DFT results

| Crystal | Case | Method | Remark | E$_f$ of the added N vs. N$_2$ at 0 K (uncorrected) [eV] |
|---|---|---|---|---|
| (0001)-oriented wurtzite Al$_{0.67}$Sc$_{0.33}$N between shorted (111)-oriented platinum electrodes | 8 cation planes thick, ordered alloy with zigzag chains of the rarer cation, fcc Pt strained to fit the film, abrupt single-domain model, polarized from bottom to top, with one added N atom in the layer of cation plane 5 from the bottom, one per 55 Å², neutral cell | RPBE on r2SCAN+rVV10 geometries | not checked against measurements | 3.75 |
| TiN/Al$_{0.67}$Sc$_{0.33}$N/TiN stack in short circuit ((0001)-oriented wurtzite film, Ti-terminated (111) electrodes) | 8 cation planes thick, ordered alloy with zigzag chains of the rarer cation, rock-salt TiN strained to fit the film, abrupt single-domain model, polarized from bottom to top, with one added N atom in the layer of cation plane 4 from the bottom, one per 55 Å², neutral cell | RPBE on r2SCAN+rVV10 geometries | not checked against measurements; the electrode is strained by up to 5.6% | 3.00 |